binary-encounter-Bethe (BEB) theory on Hartree-Fock orbitals with an ωB97M-V threshold predicts that gaseous AlMe2(NH2) (name: amidodimethylaluminium) (remark: not checked against measurements) has a peak total electron-impact ionization cross section of 11.9 Å² and an electron energy at the peak of the ionization cross section of 70 eV.
r²SCAN gives 4H-SiC (P63mc) with Sb on 6.25% of the Si sites (3.0×10²¹ cm⁻³) (periodic array of neutral dopants, site beside 4 C (quasi-cubic), at the undoped r2SCAN lattice, site symmetry 3m, no spin-orbit coupling) (remark: not checked against measurements; another form is close in energy, and other methods may prefer it) a shift of the valence band edge on doping (aligned at the host's cores) of -0.102 eV, a spectral weight kept by the valence band edge of 96 %, a share of the valence band edge on Sb of 2.7 %, a shift of the conduction band edge on doping (aligned at the host's cores) of -0.213 eV, a spectral weight kept by the conduction band edge of 97 % and a share of the conduction band edge on Sb of 17 %.
LAK on r²SCAN geometries gives a Zn atom (neighbours O at 1.96, 1.96, 2.02 and 2.11 Å; nearest metal Ga at 2.88 Å; 4.61 Å from the defect) at an O vacancy (charge +1; the missing O was bonded to 2 Ga and 1 Zn; nearest metals Ga at 1.5 Å, Zn at 2.3 Å, Ga at 2.4 Å, Ga at 3.0 Å and Zn at 3.5 Å) in Ga-Zn-O in the amorphous phase (Ga:Zn at. ratio 5:1) (remark: a learned potential made the glass; this form is never the stable one in HSE06) a net s spin on the atom (in its PAW sphere) of 0.002 electrons, a net p spin on the atom (in its PAW sphere) of 0.001 electrons and a net d spin on the atom (in its PAW sphere) of 0.003 electrons.
r²SCAN predicts that the Ru_Cu–P_Cu defect pair in copper (Fm-3m) (108-site supercell, 4.43 Å apart, on lattice sites 4.37 Å apart, sharing 2 host neighbours) (remark: this method missed its lab check on indium's pairs in Cu and Ag) has a binding energy (positive if they attract) of 0.059 eV.